Simulation summary

According to r2SCAN+rVV10, La5Bi3 [P63/mcm] (remark: the magnetic order is undecided) has a magnetic moment of 0.2 μ_B/atom.

At the r2SCAN level, NiTi7O16 [P2/c] shows a magnetic moment of 0.0 μ_B/atom.

According to r2SCAN, Pb4Zr9N6 [P-3m1] has a magnetic moment of 0.0 μ_B/atom.

According to r2SCAN, Li2CaLuMgAlN4 [P21/c] has a magnetic moment of 0.0 μ_B/atom.